First-principles data

Formula & System & Functional & Remark & Arrhenius E_des for intact molecular desorption at 250 °C [eV] & lg(A/s⁻¹) for desorption of the undissociated molecule, T = 250 °C & log10 of the molecular desorption rate constant in s⁻¹ at 150 °C & log10 of the molecular desorption rate constant in s⁻¹ at 250 °C & log10 of the molecular desorption rate constant in s⁻¹ at 350 °C & log10 of the molecular desorption rate constant in s⁻¹ at 450 °C \\
\hline
amorphous SiO2 with 4.1 OH/nm² & 3-hexyne adsorbed, 1.45 nm² cell & transition-state theory on r2SCAN+rVV10 & not checked against measurements; one patch of a glass that a learned potential made; the slab has a lower form & 0.76 & 16.4 & 7.3 & 9.1 & 10.2 & 11.1 \\